First-principles data

NiSn3 (P63/m) / r2SCAN (remark: metallic, and in good metals electrons carry most of the heat) / B/G: 1.91 / longitudinal sound velocity: 3.74 km/s / speed of sound (transverse waves): 2.07 km/s / average speed of sound: 2.31 km/s / θ_Debye: 246 K / κL,min: 0.56 W/(m·K)
Rb2TcO4 (Pnma) / r2SCAN / me*: 6.10 m_0
La5Ir3Al2 (I213) / r2SCAN / d(log moment)/d(log volume): 1.92 / B: 74.1 GPa
Hf3NbAl2 (P-3m1) / r2SCAN / volumetric mass density: 9.91 g/cc